WC predicts that HgZn4S3Se2 (Imm2) has a calculated smallest direct gap of 0.922 eV.

HSE06 hybrid DFT gives Hg₃Zn₂Se₂Te₃ (#44) a calculated smallest direct gap of 0.339 eV.

r2SCAN+D3(BJ) gives tantalum molybdenum rhenium selenide (TaMoReSe₆) (#8) (under +2.25% shear between [001] and [010]) a calculated smallest direct gap of 1.041 eV.

DFT (PBEsol) gives CsBrCl₂ (#194) ((0001)-plane biaxial strain: +2%) a calculated smallest direct gap of 2.612 eV.